{"formula": "CH₃CH₂CH₂C* → CH₃CH₂CHC* + H* step on a η2-CuAl(001) slab with Al/Cu termination, Miller indices referred to axes b < c < a", "xc": "r2SCAN+rVV10//rev-vdW-DF2", "remark": "not checked against measurements", "ΔE_rxn (species adsorbed separately) [eV]": 0.59}